Simulation summary

Task: estimate the r²SCAN+rVV10 result for Mo(CO)6 on unpassivated, bare Ta(110) (molecularly adsorbed at 0.81 per nm²).
Answer: adsorbate charge state from Bader charge analysis (net charge, electron gain negative) -6.13 e and Φ(with adsorbate) − Φ(without adsorbate) 0.12 eV

Task: estimate the HSE06 hybrid DFT result for the Cl interstitial in cubic cadmium(II) telluride (remark: a lower state may be missing; spin-orbit coupling matters here, and is left out; this method missed its lab check).
Answer: transition level ε(+/-) measured from the VBM 0.67 eV and transition level ε(+/-) measured down from the CBM 0.91 eV

Q: What does r²SCAN molecular dynamics give for one impact of a neutral 50 eV Ar atom on initially bare monoclinic HfO2(-111), after adding 10.7 HF per nm² (normally incident, aimed 1.26 Å from H at depth 0.3 Å and 1.79 Å from F at depth 0.2 Å, substrate temperature 0 K, depths relative to the highest substrate atom, negative above it) (remark: the total energy wasn't well conserved; one trajectory, not a mean)?
A: The PE gain (t = 26.6 fs) is 15.61 eV, the PE gain (t = 27.8 fs) is 16.60 eV, the PE gain (t = 47.2 fs) is 21.38 eV, the PE gain (t = 75 fs) is 23.90 eV, the PE gain (t = 107.6 fs) is 24.82 eV and the PE gain (t = 129.6 fs) is 22.29 eV.

Q: What does B2GP-PLYP-D3(BJ)//ωB97X-D3(BJ) give for the gas-phase dissociative ionization e⁻ + W(vtms)(CO)4 → W(vtms)(CO)3 + CO⁺ + 2 e⁻ (vtms: vinyltrimethylsilane) (remark: not checked against measurements)?
A: The thermodynamic threshold (T = 0 K) is 15.60 eV.

Q: What does HSE06 ΔSCF on r²SCAN+rVV10 geometries give for an S atom (bonded to O of the surface; accepting 2 H bonds from O) of adsorbed atomic S on trimethylsilylated α-cristobalite SiO2(101) (2.4 OSiMe3/nm², 2.4 OH/nm²) (adsorbed at an areal density of 0.61/nm²) (remark: its lab check passed, but had no case like this; one of several forms of this termination; at best metastable, as a reacted form is lower; less sure, as electrons probably drifted into a level that the hole pulls down)?
A: The S 2p3/2 binding energy (referenced to the vacuum level of the adsorbate-free surface, calibrated to one measured line) is 167.81 eV.

Q: What does ωB97M-V/C-PCM//B3LYP-D4 give for the aqueous oxidation of the Si-Si bond of SiH-Si at a corner of a ten-atom cage cut from silicon and capped with H, as on a (111) face (a cluster model of silicon) by H2O2 with HF (3 further explicit waters, etchant at 1 mol/L, its parts already together, one-step oxidation) (remark: this method missed its lab check)?
A: The Gibbs free energy barrier at 25 °C (largest rise from the reactants or any preceding minimum) is 146.5 kJ mol⁻¹ and the per-bond log10 TST rate (rate in s⁻¹) for 1 M preassociated etchant at T = 25 °C is -12.9.

Task: estimate the HISS result for La replacing Al in alpha-aluminum(III) oxide (total magnetic moment 1 μB for q = +1 and 0 μB for q = 0) (remark: such values missed their lab check).
Answer: PL band width W(0 K) for electron capture by the +1 state 0.83 eV

Task: estimate the DD-RSH-CAM result for vanadium replacing Mg in rutile magnesium difluoride in P42/mnm, No. 136.
Answer: d_min(V–F), q = 0 2.06 Å and V dopant offset from the lattice site at q = 0 0.00 Å

Task: estimate the rev-vdW-DF2 result for the reaction Ta((CH3)3CN)(N(CH3)2)* → Ta(N(CH3)2)* + (CH3)3CN* on Al-terminated Al3Ta(110) precovered with 17.2 Al per nm² (A = 1.4 nm²) (remark: this method missed its lab check on clean surfaces' barriers; the surface itself rearranges; the barrier may be too high, as the path starts above the reactants' lowest state; the saddle has no imaginary mode on a rigid slab; a lower path, on which other bonds change too, may exist).
Answer: ETS − EIS, with the adsorbed reactant as initial state 0.81 eV

Task: estimate the r²SCAN+rVV10 result for Ir replacing Hf in CdI2-type hafnium(IV) sulfide.
Answer: Bader charge on Ir for defect charge state q = -1 0.59 e

Task: estimate the HISS result for Ga on Si's site near the interface of Si3N4 on the polar faces of GaN (5.6 Å into the amorphous Si3N4 from interface 1, the Ga face, (0001), of GaN against Si3N4, at a site bonded to 4 N) (remark: one site in one model; includes a wider rearrangement of the stack; involves a charge at which the stack's own anions bond to each other; its depth differs with its charge; the same calculation in HSE06 missed its lab check).
Answer: effective U for charge state 0 0.03 eV

Task: estimate the RPBE//rev-vdW-DF2 result for adsorbed Al(N(CH3)2)3F on the Al–Ru-terminated (110) surface of RuAl (remark: the same calculation in rev-vdW-DF2 missed its lab check).
Answer: formation energy E_f with respect to solid aluminum and gaseous CH4, NH3, HF and H2 5.06 eV